First-principles data

Formula & Case & Functional & Remark & Standard deviation over atoms of the initial-state Ga 1s shift [eV] & Lowest initial-state Ga 1s binding-energy shift (relative to their mean) [eV] & Highest initial-state Ga 1s binding-energy shift (relative to their mean) [eV] \\
\hline
amorphous In-Ga-Zn oxide (In:Ga:Zn = 3:1:1) & 14 Ga atoms, defect-free, quenched sample 8 & r²SCAN & not checked against measurements; a learned potential made the glass & 0.21 & -0.38 & 0.40 \\